Simulation summary

Q: What does ωB97M-V/SMD//B3LYP-D4 give for the breaking of the Ge-O bond by H3PO4(aq) in germanium silicate modeled as the cluster GeF3-OSi(OH)3 (3 extra explicit H2O, [etchant] = 1 M, associative pathway) (remark: this method missed its lab check)?
A: The ΔG of adduct intermediate IM4 with respect to the separate reactants at 25 °C is -33.6 kJ mol⁻¹, the free-energy difference at 25 °C (fifth intermediate, an adduct, minus separated reactants) is -31.2 kJ mol⁻¹, the Gibbs free energy of TS6 (Ge-O bond cleavage) relative to the separated reactants at 25 °C is -1.4 kJ mol⁻¹ and the Gibbs energy ΔG of the post-reactive complex relative to the reactants at infinite separation (25 °C) is -17.8 kJ mol⁻¹.